Calculated properties

We ran PBE in a virtual crystal on W-4Os (strain ε = 0) and found that its shear modulus is 155 GPa, its tetragonal shear modulus C′ is 162 GPa and its Peierls stress is 1.47 GPa.